Crystal & Symmetry & System & Theory & Remark & Result \\
\hline
LuVN$_2$ & P6$_3$/mmc & - & PBEsol & - & arithmetic mean of the Voigt and Reuss shear moduli 172.9 GPa; modulus of elasticity (Hill average) 423.2 GPa; C$_{11}$ 462.5 GPa; C$_{12}$ 146.2 GPa; C$_{13}$ 130.3 GPa; C$_{33}$ 569.9 GPa \\
Ca$_2$Rh$_3$Zn & R$\bar{3}$m & - & HSE06 & - & density of states within about 0.2 eV of the Fermi energy 0.293 states/eV per atom \\
PdZn$_8$ & I4/mmm & - & MACE-MPA-0 (machine-learned potential) & - & C$_{44}$ 26.05 GPa; VRH Poisson's ratio 0.369; v$_L$ (polycrystal) 3.742 km s⁻¹; v$_t$ (polycrystal) 1.704 km s⁻¹; Debye characteristic temperature from elastic data 234.0 K \\
OsAlO$_4$ & P2$_1$/c & - & MACE-MPA-0 (machine-learned potential) & - & wavenumber of the lowest-lying optical phonon at the Brillouin zone centre (negative if imaginary) 122.2 1/cm \\
C$_{30}$H$_{15}$IN$_9$ & P1 & at 2 GPa & LDA & - & magnetic moment 0.00 μB per atom \\
Ti$_3$GaC & Pm$\bar{3}$m & +1.5% biaxial strain in the (001) plane & r2SCAN+SOC & - & density of states within about 0.2 eV of the Fermi energy 0.608 states/eV per atom; total energy per atom referenced to zero strain 7.468 meV atom⁻¹; mean biaxial stress (tension positive) 5.456 GPa \\
CsSrCO3F & P-6m2 & -2% biaxial strain in the (11-20) plane & TASK & doubtful & m$_h$* (harmonic average over directions) 2.463 mₑ \\
Ag$_7$Pb & Fm$\bar{3}$m & - & PBEsol & - & E$_f$ 0.06 eV atom⁻¹ \\
Pd$_3$P$_2$O$_8$ & P$\bar{1}$ & - & HSE06 & - & E$_f$ -1.47 eV atom⁻¹ \\
Ni$_3$Cu$_2$Ga & Cmmm & +3% uniaxial strain along [001], other dimensions held & PBEsol & - & calculated band gap 0.00 eV \\
Cu$_2$PbGeS$_2$Se$_2$ & C2 & - & PBEsol & doubtful: it relaxed to a cell whose proportions differ from the given one's by over 8% & electron effective mass m* 0.45 mₑ \\
Li4NiN2 & Immm & - & r2SCAN & not the ground state & E$_f$ -0.41 eV atom⁻¹ \\